[r2SCAN-D4/SMD//B3LYP-D4] cleavage of the Si–O bond in the cluster model Si(NH2)2(OH)–OSiH3 of silicon oxynitride by HF with HCl in water, 3 additional explicit water molecules, 1 M preassociated etchant, associative pathway (remark: this method missed its lab check; in ωB97M-V/SMD it lies below a neighboring minimum, so is no barrier from that side): relative free energy of the second transition structure (H transfer) at 25 °C, with the sum of the isolated reactants set to zero = -52.4 kJ/mol, relative Gibbs energy of TS5 (H transfer, 25 °C, separated reactants = 0) = -93.9 kJ/mol, ΔG(TS6) vs. separated reactants, H transfer, T = 25 °C = -85.2 kJ/mol